α-Al2O3 [R-3c], complex formed by fluorine replacing oxygen and an oxygen monovacancy (F_O–V_O), net spin 0 μB at charge +3 and 1 μB at charge +2, in a metastable form at charge +3 by HSE06 (remark: the pair isn't bound at some charges; such values missed their lab check) -> E_rel (q = +3, from the q = +2 geometry) 1.57 eV, Huang-Rhys parameter for charge state +3, from the relaxed geometry of charge state +2 26, ħΩ (charge +3, +3/+2 configuration coordinate) 53 meV, E_rel (q = +2, from the q = +3 geometry) 1.58 eV, Huang-Rhys parameter for charge state +2, from the relaxed geometry of charge state +3 26, ħΩ (charge +2, +3/+2 configuration coordinate) 54 meV
monoclinic HfO2, complex formed by carbon replacing oxygen and an oxygen monovacancy (C_O–V_O), on the O site with 4 Hf neighbours at a mean 2.20 Å and the O site with 3 Hf neighbours at a mean 2.08 Å, net spin 0 μB at charge 0 and 1 μB at charge -1 by HSE06 (remark: such values missed their lab check) -> E_rel (q = 0, from the q = -1 geometry) 1.08 eV, Huang-Rhys parameter for charge state 0, from the relaxed geometry of charge state -1 36, ħΩ (charge 0, 0/-1 configuration coordinate) 25 meV, E_rel (q = -1, from the q = 0 geometry) 1.02 eV, Huang-Rhys parameter for charge state -1, from the relaxed geometry of charge state 0 34, ħΩ (charge -1, 0/-1 configuration coordinate) 24 meV
ordered Hf0.5Zr0.5O2 [Pc], aluminum replacing zirconium (Al_Zr), net spin 2 μB at charge +1 and 1 μB at charge 0 by r2SCAN (remark: the same atoms are lower as another defect; one charge would lose its carrier to a band; from an extrapolated curve; such values missed their lab check) -> E_rel (q = +1, from the q = 0 geometry) 0.76 eV, Huang-Rhys parameter for charge state +1, from the relaxed geometry of charge state 0 25
alpha-quartz SiO2 [P3221], complex formed by phosphorus replacing silicon and a silicon monovacancy (P_Si–V_Si), net spin 1 μB at charge 0 and 0 μB at charge -1, in a metastable form at charge -1 by r2SCAN (remark: such values missed their lab check) -> E_rel (q = 0, from the q = -1 geometry) 1.19 eV, E_rel (q = -1, from the q = 0 geometry) 3.52 eV
diamond cubic Si, complex formed by a nitrogen interstitial and an oxygen interstitial (N_i–O_i), net spin 0 μB at charge +1 and 1 μB at charge 0 by HISS (remark: one charge is never the lowest (negative U); such values missed their lab check) -> E_rel (q = +1, from the q = 0 geometry) 0.87 eV
3C-SiC [F-43m], interstitial N, net spin 1 μB at charge +2 and 0 μB at charge +1 by HSE06 (remark: the spin is unsure; such values missed their lab check) -> E_rel (q = +2, from the q = +1 geometry) 0.50 eV, Huang-Rhys parameter for charge state +2, from the relaxed geometry of charge state +1 8.0, ħΩ (charge +2, +2/+1 configuration coordinate) 57 meV, E_rel (q = +1, from the q = +2 geometry) 0.54 eV, Huang-Rhys parameter for charge state +1, from the relaxed geometry of charge state +2 8.0, ħΩ (charge +1, +2/+1 configuration coordinate) 62 meV
wurtzite AlN, technetium replacing aluminum (Tc_Al), net spin 2 μB at charge +2 and 1 μB at charge +1 by DD-r2SCAN (remark: such values missed their lab check) -> E_rel (q = +2, from the q = +1 geometry) 0.73 eV, Huang-Rhys parameter for charge state +2, from the relaxed geometry of charge state +1 14, ħΩ (charge +2, +2/+1 configuration coordinate) 44 meV, E_rel (q = +1, from the q = +2 geometry) 0.73 eV, Huang-Rhys parameter for charge state +1, from the relaxed geometry of charge state +2 14, ħΩ (charge +1, +2/+1 configuration coordinate) 43 meV
bixbyite In2O3, tellurium replacing oxygen (Te_O), net spin 0 μB at charge +4 and 1 μB at charge +3 by r2SCAN (remark: it has rearranged away from the named sites; one charge is never the lowest (negative U); from an extrapolated curve; such values missed their lab check) -> E_rel (q = +3, from the q = +4 geometry) 0.92 eV, Huang-Rhys parameter for charge state +3, from the relaxed geometry of charge state +4 38